First-principles data

When an In atom (neighbours O at 2.07, 2.07, 2.22 and 2.33 Å; H at 1.89 Å; nearest metal Zn at 3.08 Å; 1.89 Å from the defect) at an O vacancy holding two H (charge 0; as two H on metals; the missing O was bonded to 2 In and 2 Zn; nearest metals Zn at 2.0 Å, In at 2.1 Å, Zn at 2.5 Å, In at 2.7 Å and In at 3.4 Å) in a-InZnO (In:Zn = 1:1) is calculated with r²SCAN (remark: such values missed their lab check, which had only other elements; a learned potential made the glass; the structure isn't a minimum in HSE06), the ¹¹⁵In quadrupolar coupling constant C_Q is -285 MHz and the quadrupole asymmetry parameter η is 0.71.
When an In atom (with a share of the trapped electrons; neighbours O at 2.14, 2.31, 2.31 and 2.45 Å; nearest metal In at 2.91 Å; 4.28 Å from the defect) at interstitial H (charge -1; as a hydroxyl; nearest metals Ga at 2.7 Å, Ga at 2.7 Å, In at 2.8 Å, In at 2.8 Å and Ga at 3.2 Å) in a-InGaO (In:Ga = 3:1) is calculated with r²SCAN (remark: a learned potential made the glass; metals trap two of the electrons, and in HSE06 such forms are almost never as stable as charge +1; includes a lasting rearrangement of the glass), the s-electron gain inside the atomic sphere vs. the same atom with no defect is 0.16.
We ran r2SCAN-D4/SMD//B3LYP-D4 on aqueous-phase Si–N bond cleavage by H2O in the silicon nitride model cluster Si(OH)3-NHSiH3 (associative mechanism, in pure water, 4 extra water molecules treated explicitly) (remark: this method missed its lab check; in ωB97M-V/SMD it lies below a neighboring minimum, so is no barrier from that side) and found that its Gibbs energy ΔG of transition state 2 (transfer of hydrogen) relative to the infinitely separated reactants at 25 °C is 65.2 kJ mol⁻¹ and its ΔG(TS3, 2 H transfers) vs. separated reactants at 25 °C is 59.3 kJ mol⁻¹.
We ran HSE06 on r2SCAN geometries on Si-doped BAs (F-43m, 5.7×10²⁰ cm⁻³, 1.56% of As sites substituted) (periodic neutral impurities, r2SCAN lattice of the undoped host, spin-orbit coupling neglected) (remark: this method missed its lab check) and found that its hole conductivity effective mass is 0.338 m0 and its bare plasma energy is 1.53 eV.
We ran PBEsol on r2SCAN geometries on Os on Hf's site in HfN [Fm-3m] (remark: not checked against measurements) and found that its Os impurity formation energy, referenced to bulk Os and bulk Hf is 6.07 eV.
We ran LAK with a full core hole on r2SCAN geometries on an O atom (neighbours Ga at 1.86 Å (which has 4 O), Ga at 1.91 Å (4 O), Ga at 1.93 Å (4 O)) in amorphous oxide with a metal composition of In:Ga:Zn = 1:3:2 (sample 5, generated by quenching, no defect introduced, smeared by 1 eV, energy axis anchored to the peak position measured for ZnO) (remark: such values missed their lab check; a learned potential made the glass) and found that its oxygen K-edge XAS onset (0.25 Mb cross-section threshold) is 532.98 eV, its center of mass of the O K-edge XAS spectrum between 528 and 548 eV is 538.70 eV, its energy of the 1st of 3 peaks in the oxygen K-edge X-ray absorption spectrum is 534.8 eV, its photon energy of O K-edge absorption peak 2 of 3 is 537.5 eV and its oxygen K-edge NEXAFS peak position (3rd peak out of 3) is 543.9 eV.
When one impact of a neutral 25 eV N atom on reconstructed bare β-Si3N4(0001) (perpendicular impact, aimed 1.78 Å laterally from a N atom 0.8 Å beneath the top and 0.46 Å from a Si atom 1.9 Å beneath the top, 0 K slab, at the instant of greatest force on the projectile) is calculated with r2SCAN molecular dynamics (remark: one trajectory, not a mean), the net force on the projectile is 77.4 eV/Å, the projectile distance to the closest silicon atom is 1.16 Å, the projectile depth coordinate measured from the host's highest atom (positive into the solid) is 0.87 Å and the projectile kinetic energy is 5.55 eV.
When an O atom (bonded to 3 Ga; 2.96 Å from the defect) at an O vacancy holding one H (charge -1; as H on metal; the missing O was bonded to 1 In and 2 Ga; nearest metals Ga at 1.7 Å, In at 1.9 Å, Ga at 2.1 Å, Ga at 3.1 Å and Ga at 3.6 Å) in a-InGaO (In:Ga = 1:5) is calculated with r²SCAN (remark: not checked against measurements; a learned potential made the glass; metals trap two of the electrons, and in HSE06 such forms are almost never as stable as charge +1; without the cell's charged background, about 0.2 eV higher per unit of positive charge; with the core hole its sign may differ), the initial-state ΔBE(O 1s) vs. the O mean in the defect-free film is 0.41 eV and the initial-state O 1s core-level binding energy shift relative to the same atom in the defect-free structure is -0.11 eV.
When an ordered monolayer of the sulfonic acid C10H5F17O3S (R-SO3H → RSO3* + H*, R = 1H,1H,2H,2H-perfluorodecyl, H* on a surface anion) on bare monoclinic HfO2(001) is calculated with BEEF-vdW on rev-vdW-DF2 geometries (remark: this kind of calculation missed its lab check; at one density or more, includes a rearrangement of the surface), the grafting density giving the lowest per-molecule energy (of 1.9, 2.53 and 3.79) is 1.90 molecules/nm².
We ran PBEsol on r2SCAN+rVV10 geometries on C2/m β-Ga2O3 as a free-standing (100) film of 6 cation layers (indexed on a 12.2 × 3.0 × 5.8 Å cell, 2×1 cell, bare, doped with 1 Mg for Ga and 1 interstitial H per 35 Å² cell, dopants in the middle layers) (remark: not checked against measurements) and found that its solution energy (taking up rock-salt MgO and H2O and giving off β-Ga2O3) is -0.103 eV per Mg and its magnitude of the doping-induced change in the vacuum-level step is 0.17 eV.
When ZnSe (F-43m) with Sb on 3.12% of the Se sites (6.9×10²⁰ cm⁻³) (periodic array of neutral dopants, at the undoped r2SCAN lattice, site symmetry -43m) is calculated with r²SCAN (remark: not checked against measurements; another form is close in energy, and other methods may prefer it), the ⟨dNN⟩ around Sb is 2.557 Å, the deviation of the antimony position from the ideal site is 0.00 Å, the total magnetization per dopant atom is 0.95 Bohr magnetons, the mean nearest-neighbour distance at the substitution site in the pristine host is 2.454 Å, the mean linear eigenstrain of the cell is 0.261 % and the lattice strain Δa/a0 normalised by the number of dopant atoms per unit volume is 3.80 Å3.
When Zn2SnO4 (P4122) with Ta on 6.25% of the Sn sites (7.7×10²⁰ cm⁻³) (periodic array of neutral dopants, at the undoped r2SCAN lattice, no spin-orbit coupling) is calculated with r²SCAN (remark: not checked against measurements), the Fermi level relative to the conduction band minimum in the rigid-band model of the undoped host with the same number of electrons is 0.966 eV and the DOS at the Fermi level in the rigid-band approximation (undoped host, same electron density) is 1.5e+21 per eV per cm³.